Computed values

Sc2GaN3 (I4/mmm) | PBEsol | bulk modulus 210 GPa
iron (No. 229), body-centred cubic before optimization | PBEsol | bulk modulus 227 GPa [lab value: bulk modulus = 170 GPa (isothermal)]